compound  case  functional  remark  initial-state Zn 1s binding-energy shift (relative to its element's mean in the defect-free film) [eV]  initial-state Zn 1s binding-energy shift (relative to the same atom without the defect) [eV]
a-InGaZnO₄ cooled at a rate of 270 × 10¹² K/s  Zn atom (bonded to 4 O; 3.61 Å from the defect) at an O vacancy holding one H (charge -1; as H on metal; the missing O was bonded to 1 In, 1 Ga and 2 Zn; nearest metals Zn at 1.7 Å, Zn at 1.8 Å, Ga at 1.8 Å, In at 2.6 Å and Zn at 3.3 Å)  r2SCAN meta-GGA  not checked against measurements; a learned potential made the glass; it may ionize in a larger cell; metals trap two of the electrons, and in HSE06 such forms are almost never as stable as charge +1; without the cell's charged background, about 0.2 eV higher per unit of positive charge; with the core hole its sign may differ  -0.12  0.10